Computed values

We ran PET-OMAD-S (machine-learned potential) on W2Pt2AlCu (P2_1/m, No. 11) (-1% biaxial strain in the (001) plane) and found that its strain energy per atom is 2.886 meV atom⁻¹ and its half-trace of the in-plane stress tensor (compression negative) is -3.215 GPa. We ran SevenNet-l3i5 (machine-learned potential) on BaMn2Ge2 (I4/mmm, No. 139) (+2% biaxial strain in the (001) plane) (remark: doubtful: it relaxed to a cell whose proportions differ from the given one's by over 8%) and found that its strain energy per atom is 3.603 meV atom⁻¹ and its half-trace of the in-plane stress tensor (compression negative) is 1.192 GPa. We ran rSCAN on Cd3In (Pm-3m) (+2.4% biaxial strain in the (001) plane) (remark: doubtful) and found that its strain energy per atom is 5.946 meV atom⁻¹. When SC16 GaAs (-4.5% uniaxial strain along [111]) is calculated with rSCAN, the strain energy per atom is 17.33 meV atom⁻¹ and the stress along the uniaxial loading direction (positive for tension) is -5.826 GPa. We ran DFT-LDA on K2SI3Br3 (Fmm2, No. 42) (+1.6% biaxial strain in the (001) plane) and found that its strain energy per atom is 1.382 meV atom⁻¹ and its half-trace of the in-plane stress tensor (compression negative) is 0.416 GPa. When Sc2TeS (R3m, No. 160) (+1% biaxial strain in the (10-10) plane) is calculated with PET-OMat-S (machine-learned potential), the strain energy per atom is 2.252 meV atom⁻¹ and the half-trace of the in-plane stress tensor (compression negative) is 1.622 GPa. We ran r2SCAN+D3(BJ) on Sc2CI2 (P-3m1, No. 164) (-1.5% biaxial strain in the (0001) plane) and found that its strain energy per atom is 6.466 meV atom⁻¹ and its half-trace of the in-plane stress tensor (compression negative) is -2.981 GPa. When LiCd2GaS4 (I-4, No. 82) (+1.5% biaxial strain in the (001) plane) is calculated with CHGNet 0.3.0 (machine-learned potential), the strain energy per atom is 0.950 meV atom⁻¹ and the half-trace of the in-plane stress tensor (compression negative) is 0.439 GPa. When orthorhombic inverse perovskite Ca3SiO (Pnma, No. 62) (-0.75% uniaxial strain along [100]) is calculated with r2SCAN meta-GGA, the strain energy per atom is 0.528 meV atom⁻¹ and the stress along the uniaxial loading direction (positive for tension) is -0.970 GPa. When C8H16N2O8S2 (P-1, No. 2) (-0.5% uniaxial strain along [001]) is calculated with rVV10, the strain energy per atom is 0.011 meV atom⁻¹ and the stress along the uniaxial loading direction (positive for tension) is -0.040 GPa. When PoSe3 (Im-3m, No. 229) (+1.5% biaxial strain in the (001) plane) is calculated with r2SCAN meta-GGA (remark: doubtful), the strain energy per atom is 3.929 meV atom⁻¹. When Sc6AlGaO2 (Fmmm, No. 69) (-1.5% uniaxial strain along [010]) is calculated with MACE-MPA-0 (machine-learned potential), the strain energy per atom is 1.577 meV atom⁻¹ and the stress along the uniaxial loading direction (positive for tension) is -1.968 GPa. We ran SevenNet-0 (machine-learned potential) on InGaAlSb3 (Cm, No. 8) (+3% uniaxial strain along [001]) and found that its strain energy per atom is 2.916 meV atom⁻¹ and its stress along the uniaxial loading direction (positive for tension) is 0.991 GPa. We ran GFN1-xTB (tight binding) on GaAl4P2As3 (R3m, No. 160) (+3.6% shear strain between [11-20] and [0001]) and found that its strain energy per atom is 2.390 meV atom⁻¹ and its stress in shear is 0.976 GPa. We ran PET-OMAD-S (machine-learned potential) on Ag15P4S16Cl3 (I-43d, No. 220) (+1.5% biaxial strain in the (110) plane) (remark: doubtful: the cells may differ in a second way, such as a distortion that only some of them made, so their differences needn't come from the stated change) and found that its strain energy per atom is 0.159 meV atom⁻¹ and its half-trace of the in-plane stress tensor (compression negative) is 0.517 GPa. When Fe2Pd2Ni3 (C2/m, No. 12) (+1.6% biaxial strain in the (001) plane) is calculated with PET-OMat-S (machine-learned potential), the strain energy per atom is 2.272 meV atom⁻¹ and the half-trace of the in-plane stress tensor (compression negative) is 0.672 GPa.